At the MACE-MPA-0 (machine-learned potential) level, rhombohedral ScInAl$_{2}$S$_{6}$ (space group R3, rhombohedral) shows an atomic volume of 20 Å³/atom.
According to HSE06@PBE, rhombohedral ZrSi$_{5}$N$_{8}$ (space group R-3m, rhombohedral) has a calculated lowest direct band-gap energy E$_{dir}$ of 3.063 eV.